{"formula": "α-cristobalite SiO2(101) slab bearing 4.9 single silanols (≡Si-OH) per square nanometer of surface", "case": "band of the rock of CH3 bonded to Si (the highest in wavenumber of 3 such; 3 modes per cell) at the reacting site before the step O-SiMe3* + HfCl4 → O-HfCl3* + SiMe3Cl (earlier: SiMe3(NMe2) binds at O-H and loses NMe2 as HNMe2), supercell cross-section 1.6 nm²", "xc": "r2SCAN+rVV10", "remark": "such values missed their lab check in r2SCAN+rVV10", "harmonic wavenumber (intensity-weighted mean) [cm-1]": 856, "harmonic wavenumber with D in place of H [cm-1]": 753}